Computed values

Formula & System & Theory & Remark & Transition-state energy relative to the adsorbed reactant [eV] \\
\hline
reaction Ru(C2H5)Cp(CO)* → Ru(C2H5)(Cp)* + CO* on Ru(10-15) & - & r2SCAN+rVV10//rev-vdW-DF2 & the same calculation in rev-vdW-DF2 missed its lab check; the barrier may be far too high, as the path may not begin at the reactant's lowest pose & 0.60 \\
reaction MoCpN(CO)2* → MoCpN(CO)* + CO* on Mo(110) & - & RPBE//rev-vdW-DF2 & - & 0.98 \\
CH$_3$N(CH)CH(a) → CH$_3$NCH(a) + CH(a) on the iridium (111) surface & - & rev-vdW-DF2 & this method missed its lab check & 0.89 \\
elementary step chain-C6* → 2 CCC* over Rh(211) & chain-C6: a chain of bare carbon atoms & r2SCAN+rVV10//rev-vdW-DF2 & the same calculation in rev-vdW-DF2 missed its lab check; the slab's lower magnetic state isn't used & 1.37 \\